First-principles data

According to PBEsol ΔSCF on r²SCAN+rVV10 geometries, a C atom (bonded to 3 H and N; one of 4 alike) of intact adsorbed Zr(NEtMe)4 on uncovered, distorted (100) face of TaN in its cubic phase (coverage 0.65 per nm²) (remark: not checked against measurements; the thin slab distorts; the surface is metastable, as it has a lower form; the slab is probably too thin, so it may be 0.4 eV off; the hole is probably overscreened in this small cell) has a core-level C 1s binding-energy shift (relative to C bonded to 3 H and N in gaseous Zr(NEtMe)4, a mean over 4 such atoms, after adding the adsorbate-free surface's work function) of -1.07 eV.

According to ωB97M-V/SMD//B3LYP-D4, the wet-etch step in which aqueous HF2⁻ breaks the In-N bond of the InN cluster model In(NH2)2(NH3)-NHIn(NH2)2(NH3) (3 further explicit waters, etchant at 1 mol/L, a path on which the metal first binds the new group) (remark: this method missed its lab check; includes the metal's uptake of water; the metal may hold too few waters; forms with a further bridge, which can be much lower, were left out) has a complexation free energy at 25 °C (reactant complex minus separated reactants) of -183.2 kJ mol⁻¹, a Gibbs free energy change at 25 °C from the separated reactants to transition state 1 (In-F bond-forming step) of -169.1 kJ mol⁻¹, a ΔG of the intermediate vs. separated reactants (bond intact, new ligand other than H2O on the metal, 25 °C) of -191.1 kJ mol⁻¹, a relative free energy of TS2 at 25 °C (In-N cleavage, separated reactants taken as zero) of -138.8 kJ mol⁻¹ and a Gibbs energy ΔG of the post-reactive complex relative to the reactants at infinite separation (25 °C) of -171.6 kJ mol⁻¹.

At the DFT-HSE06 level, a magnesium dopant on an aluminum site adjacent to an yttrium dopant on an aluminum site in corundum (Al2O3) (charge 0, spin 1/2, about C1 symmetry, nucleus: O with 2 Al at 1.85 to 1.92 Å, 1 Mg at 2.00 Å and 1 Y at 2.11 Å, 2.22 Å from the atom with the most spin) shows an oxygen-17 hyperfine interaction tensor eigenvalue closest to zero of -12.3 MHz, a ¹⁷O A-tensor eigenvalue of intermediate magnitude of -12.6 MHz, a largest-magnitude principal value of the ¹⁷O hyperfine tensor of -158 MHz and a core-polarisation term of the isotropic ¹⁷O HFCC of 40.2 MHz.

At the harmonic transition-state theory on rev-vdW-DF2 level, the Langmuir–Hinshelwood step cyclo[C(CH2)CHCHCHCH](a) + O(a) → cyclo[C(CH)CHCHCHCH](a) + OH(a) over Rh(100) (remark: this method missed its lab check on barriers) shows a log10 of the forward rate constant in s⁻¹ at 200 °C, per site at unit coverages of -1.0, a log10 of the forward rate constant in s⁻¹ at 300 °C, per site at unit coverages of 1.3, a log10 of the forward rate constant in s⁻¹ at 400 °C, per site at unit coverages of 3.0 and a log10 of the reverse reaction rate per site in s⁻¹ at unit coverages and 300 °C of 3.6.

At the DFT-HSE06 level, Nb substituting for Hf in a stack of amorphous HfO2 sandwiched between TiN(001) electrodes (2.1 Å from the electrode's outer plane at interface 1, at a site bonded to 1 N + 5 O, 8.6×10¹³ per cm²) (remark: one site in one model; only its sign was checked against measurements) shows a change in n-type Schottky barrier height, ΔSBH_n (positive with rising EWF) of 0.13 eV.

According to DFT-r2SCAN, N on O's site next to Y on Hf's site in HfZrO4 [Pc] (polar orthorhombic phase, Hf and Zr in alternate (001) planes, charge +2, at a 3-fold site of O, C1 symmetry, atom: the defect's N, with 2 O and 2 Zr as neighbours) has an ω_E (stiffest axis, all other atoms clamped) of 804 cm^-1, a middle principal Einstein frequency of the atom with the rest of the lattice held fixed of 580 cm^-1 and an Einstein wavenumber along the softest principal axis (all other atoms fixed) of 541 cm^-1.

At the RPBE on rescaled rev-vdW-DF2 geometries level, O migration toward the Si/Ti-terminated (0001) face of Ti5Si3 from just beneath it (the most weakly bound atom of an adsorbed layer of 10.4 O atoms/nm² (5 per cell), with the others left on the surface, from its most stable site up to 2.15 Å deep to that on the surface) (remark: not checked against measurements; the saddle leads to a state with another adatom moved) shows an overall ΔE‡ (no ZPE correction) of 2.08 eV.

At the BEEF-vdW on rev-vdW-DF2 geometries level, an ordered monolayer of the aminosilane C11H19NSi (O-H* + R-SiMe2(NMe2) → O-SiMe2R* + HNMe2, R = benzyl) on 4H-SiC(0001), with one OH on each top Si atom (remark: this kind of calculation missed its lab check; on the hexagonally stacked one of this polytype's two terraces) shows an energetically most favorable coverage on a per-molecule basis (out of 2.04, 2.44 and 3.05) of 2.04 molecules/nm².

At the r²SCAN+rVV10 level, initially bare HfN(100), after adsorbing 29.4 F per nm² (0.81 nm² cell) (remark: a rebuilt layer, which a real surface needn't reach; from a provisional projection; the slab may be too thin) shows a mean ICOHP per F–Hf bond, added F with 2 Hf neighbours of -4.08 eV and a mean fluorine–hafnium bond order (ICOBI) for added fluorine bound to 2 Hf of 0.41.

According to HISS, Zn on In's site next to a vacancy of In in bixbyite In2O3 [Ia-3] (on the In site with 6 O neighbours at a mean 2.18 Å and the In site with 6 O neighbours at a mean 2.19 Å, net spin 3 μB at charge +1 and 2 μB at charge 0) (remark: the same atoms are lower as another defect; the spin is unsure; such barriers missed their lab check, and real ones can be far lower) has an electron capture barrier E_b (classical, CCD, initial charge state q = +1) of 0.20 eV and an activation barrier for capture of an electron at charge +1, Marcus model of 0.22 eV.

According to r²SCAN molecular dynamics, a PKA on the Ga sublattice of gallium nitride (GaN) [P6_3mc, no. 186] (wurtzite structure, bonded to 4 N, 192-atom cell at 0 K, kicked along [-0.7 1 -0.3 0.12], 50° from pointing at a bonded neighbour, on a line that passes 0.8 Å from the Ga atom 3.1 Å ahead, one trajectory after a recoil of 35.7 eV) has a PKA displacement at t = 5.66 fs of 0.56 Å, a PKA displacement at t = 7.95 fs of 0.77 Å, a PKA displacement at t = 11.46 fs of 1.09 Å, a PKA displacement at t = 17.65 fs of 1.62 Å, a PKA displacement at t = 26.18 fs of 2.17 Å and a PKA displacement at t = 38.89 fs of 2.71 Å.

According to r²SCAN on r²SCAN+rVV10 geometries, P in place of N at the 180° domain wall on (21-30) in wurtzite GaN (an IDB* with a kink every 2½ cells, whose step moves those kinks, charge 0, one defect per 87 Å² of wall) (remark: not checked against measurements) has a defect binding energy at the domain wall, where positive values favour binding of 0.032 eV and an absolute difference in defect energy between the two domains of 0.000 eV.

At the ωB97X-D3(BJ) level, the gas-phase reaction NbCl5 + CH3CH2OH → Nb(CH3CH2O)Cl4 + HCl shows a Δ_rS(298 K, 1 bar) of -7.7 J/(mol K) and a change in zero-point energy on reaction of -9.7 kJ mol⁻¹.

At the rev-vdW-DF2//r²SCAN+rVV10 level, the removal of one surface atom as SiCl4(g) on initially clean Si(111)-(2×2) adatom–rest-atom surface after adsorption of 11.7 Cl atoms per nm² (1.53 nm² cell) (remark: not checked against measurements; a rebuilt layer, which a real surface needn't reach; an upper bound) shows an energy cost of removal at the easiest site found, with any ligands abstracted from the surface of 0.56 eV.

At the ωB97M-V/SMD//B3LYP-D4 with 12 explicit outer waters level, [Ru(C2H3O2)2(H2O)4] in water (octahedral, singlet, ligand bound by 2 carboxyl O; ligand, in any protonation state: acetate) shows a total outer-water charge (IAO) of -0.07 e.

According to RPBE//rev-vdW-DF2, the surface reaction Al(CH3)3F_ad → Al(CH3)3_ad + F_ad on Al-terminated Al3Ta(110) in the presence of 8.6 coadsorbed C per nm² (1.4 nm² cell) (remark: the surface itself rearranges; the layer rearranges into a lower form than its reference; the layer has a lower arrangement that the search missed; counts from the reactant's rearranged layer; may include a further rebuilding of the surface; further bonds break past the saddle) has a reaction barrier measured from the adsorbed reactant of 0.91 eV.

According to DD-PBE0 on HSE06 geometries, a chromium dopant on a titanium site in antiferrodistortive SrTiO3 (charge -1, spin 3/2, about C1 symmetry, nucleus: O with 2 Ti at 1.89 to 2.03 Å and 3 Sr at 2.71 to 2.78 Å, 4.31 Å from the atom with the most spin, mean of 2 alike) (remark: some of the distortion may be the host's own; its structure isn't quite that of the measured centre) has a ¹⁷O Fermi contact term of -0.07 MHz, a uniaxial hyperfine constant b of the oxygen-17 nucleus (A∥ = a + 2b) of -0.24 MHz, a quadrupolar coupling constant χ of oxygen-17 of -1.00 MHz and a spin density integrated over the atom's Voronoi cell of 0.002 electrons.

According to BEEF-vdW on rev-vdW-DF2 geometries, an ordered monolayer of the amine C4H11N (R-NH2 → RNH2*, R = butyl) on clean Pd(111) single-crystal surface (remark: not checked against measurements; r2SCAN+rVV10's magnetism here may be an artefact; a small difference, which magnifies errors) has an energy change per molecule added on taking the packing density from 3.81 to 4.36 per nm² (negative if energy is released) of -0.1 eV and an energy change per molecule added on taking the packing density from 4.36 to 5.09 per nm² (negative if energy is released) of -0.4 eV.

According to G0W0@ωB97X-D3(BJ)//ωB97X-D3(BJ), gaseous SeO2Cl (name: chlorodioxoselenium) (remark: not checked against measurements) has an ionization energy of occupied level 1, counted from the highest, degenerate levels grouped of 11.5 eV, an ionization energy of occupied level 2, counted from the highest, degenerate levels grouped of 12.0 eV, an ionization energy of occupied level 3, counted from the highest, degenerate levels grouped of 12.3 eV, an ionization energy of occupied level 4, counted from the highest, degenerate levels grouped of 12.7 eV, an ionization energy of occupied level 5, counted from the highest, degenerate levels grouped of 12.9 eV and an ionization energy of occupied level 6, counted from the highest, degenerate levels grouped of 12.9 eV.

At the PBEsol on HSE06 geometries level, interstitial H (charge +1; 0.1 Å into the amorphous SiO2 from the interface; nearest its centre are H at 0.0 Å, O at 1.0 Å and O at 1.6 Å) in a stack of amorphous HfO2 on amorphous SiO2 (remark: atoms' shifts narrowly missed their lab check; one small model of the interface) shows a defect-induced initial-state ΔE_B(O 1s) for one atom at a distance of 1.0 Å from the defect center of 1.76 eV, a defect-induced initial-state ΔE_B(O 1s) for one atom at a distance of 1.6 Å from the defect center of 0.79 eV, a defect-induced initial-state ΔE_B(Si 2p) for one atom at a distance of 2.2 Å from the defect center of 0.90 eV, a defect-induced initial-state ΔE_B(O 1s) for one atom at a distance of 2.2 Å from the defect center of 0.30 eV, a defect-induced initial-state ΔE_B(Si 2p) for one atom at a distance of 2.4 Å from the defect center of 0.57 eV and a defect-induced initial-state ΔE_B(O 1s) for one atom at a distance of 2.4 Å from the defect center of 0.57 eV.

According to r²SCAN on r²SCAN+rVV10 geometries, the reaction Si-CH3 + HBr → Si-Br + CH4 of one molecule with one Si-CH3 bond in hydrogenated amorphous silicon carbide (SiC:H) with 42% H (modelled as Si40C44H60) (at the bond with the lowest transition state found) (remark: barely checked against measurements; the glass is a bond-switching model; probably about 0.2 eV too low, to judge by coupled cluster on molecules; a higher saddle may lie on the way) has a barrier height from the molecule's lowest-energy configuration adjacent to the bond of 0.70 eV.

At the DFT-HSE06 level, a near-interface interstitial O atom in the Al2SiO5-on-GaN(0001) stack (1.3 Å into the GaN from interface 2, the N face, (000-1), of GaN against Al2SiO5, bonded to 4 Ga at charge +2, bonded to 3 Ga at charge -2) (remark: one site in one model; includes a wider rearrangement of the stack; the defect moves or rebonds away from this site; its depth differs with its charge; this method missed its lab check) shows an E_t − E_v (+2/0), GaN of 1.41 eV, a depth of the (+2/0) level below the GaN conduction band minimum of 1.80 eV, an ε(+2/0) − E_VBM, a-Al2SiO5 of 2.36 eV and a CTL (+2/0) depth below the a-Al2SiO5 CBM of 3.35 eV.

According to DFT-PBEsol, a CuLaP2Se6 monolayer isostructural with monolayer CuInP2S6 (in a form with the mobile ion in the middle plane, moved towards the other metal, on the polar form's lattice) (remark: not checked against measurements) has an energy relative to the polar phase of 122.95 meV per 10-atom cell.

At the HISS level, a Si vacancy with 3 added H atoms near the Si2N2O/Si(001) interface (3.5 Å into the Si from interface 1) (remark: one site in one model; a nearby site is lower; a lower state of another sort isn't counted; a broken-symmetry spin state; includes a wider rearrangement of the stack; not checked against measurements) shows a binding energy vs. 3 free H atoms (bound if > 0), Fermi energy at the conduction-band minimum of Si of 10.20 eV.